F on O's site next to a vacancy of Ge in rutile GeO2 [P42/mnm] (charge -2, spin 1/2, about Cs symmetry, nucleus: Ge with 6 O at 1.74 to 1.97 Å, 1.91 Å from the atom with the most spin) was studied in HSE06 hybrid DFT, where its ⁷³Ge quadrupolar coupling constant equals 35.6 MHz, its nuclear quadrupole coupling asymmetry η equals 0.24, its spin density integrated over the atom's Voronoi cell equals -0.008 electrons, its atomic s spin population ρs (PAW sphere) equals -0.004 electrons, its p-orbital spin population in the atom's PAW sphere equals -0.009 electrons and its atomic d spin population ρd (PAW sphere) equals -0.001 electrons.
A complex of silicon-site boron and silicon-site germanium in alpha-quartz SiO₂ (charge 0, spin 1/2, about C1 symmetry, nucleus: Ge with 4 O at 1.72 to 1.77 Å, part of the defect, 1.77 Å from the atom with the most spin) was studied in r2SCAN on HSE06 geometries, where its ⁷³Ge quadrupolar coupling constant equals -10.4 MHz and its spin density integrated over the atom's Voronoi cell equals -0.009 electrons.
Within HSE06 hybrid DFT, Ge on N's site in wurtzite AlN [P63mc] (charge +2, spin 3/2, about C3v symmetry, nucleus: Ge with 4 Al at 2.40 to 2.44 Å, part of the defect and with the most spin) is found to have a ⁷³Ge quadrupolar coupling constant of 9.63 MHz, a nuclear quadrupole coupling asymmetry η of 0.00, a spin density integrated over the atom's Voronoi cell of 1.418 electrons, an atomic s spin population ρs (PAW sphere) of 0.027 electrons, a p-orbital spin population in the atom's PAW sphere of 0.941 electrons and an atomic d spin population ρd (PAW sphere) of 0.007 electrons.
Within HSE06 hybrid DFT, Ge on Al's site next to a vacancy of Al in alpha-Al2O3 [R-3c] (charge +1, spin 3/2, about C3 symmetry, nucleus: Ge with 6 O at 1.86 to 1.94 Å, part of the defect, 3.82 Å from the atom with the most spin) (remark: a state with opposed spins is lower; the ground state is unsure) is found to have a ⁷³Ge quadrupolar coupling constant of -6.17 MHz, a nuclear quadrupole coupling asymmetry η of 0.00, a spin density integrated over the atom's Voronoi cell of 0.000 electrons and a p-orbital spin population in the atom's PAW sphere of -0.001 electrons.
Ge on N's site in beta-Si3N4 [P63/m] (charge +2, spin 1/2, on the N site with 3 Si at a mean 1.73 Å, about C1 symmetry, nucleus: Ge with 1 N at 2.07 Å and 3 Si at 2.23 to 2.35 Å, part of the defect and with the most spin) was studied in DD-PBE0 on HSE06 geometries (remark: this charge is never the stable one), where its ⁷³Ge quadrupolar coupling constant equals 169 MHz and its spin density integrated over the atom's Voronoi cell equals 0.333 electrons.
Within DD-PBE0 on HSE06 geometries, Ge on In's site next to interstitial F in bixbyite In2O3 [Ia-3] (charge +1, spin 1/2, on the In site with 6 O at a mean 2.18 Å, about C1 symmetry, nucleus: Ge with 6 O at 1.86 to 2.00 Å, part of the defect, 1.89 Å from the atom with the most spin) (remark: a lower, rearranged state exists) is found to have a ⁷³Ge quadrupolar coupling constant of 18.0 MHz and a spin density integrated over the atom's Voronoi cell of -0.011 electrons.
A complex of gallium-site germanium and a gallium vacancy in wurtzite GaN [P6₃mc, No. 186] (charge +1, spin 3/2, about C1 symmetry, nucleus: Ge with 4 N at 1.81 to 1.90 Å, part of the defect, 5.13 Å from the atom with the most spin) was studied in r2SCAN on HSE06 geometries (remark: the ground state is unsure), where its ⁷³Ge quadrupolar coupling constant equals 29.0 MHz and its spin density integrated over the atom's Voronoi cell equals -0.002 electrons.